Computed values

Within r2SCAN meta-GGA, S on Si's site in β-MoSi2 in P6222 is found to have a shortest S–Mo bond length, q = -2 of 2.39 Å and a Δr(S) from the lattice site, q = -2 of 0.33 Å.